Cr4Pd (#139), (105) slab by r2SCAN+rVV10 → γ_surf 2.4 J/m2
Au2Sn (#12), non-spin-polarized by r²SCAN → mass per unit volume 13.28 g/cm³, cohesion energy 3.44 eV atom⁻¹, total DOS at the Fermi energy 0.305 per eV per atom